DFT results

Au2SbI [#123]
functional: r2SCAN+rVV10
calculated band gap: 0.00 eV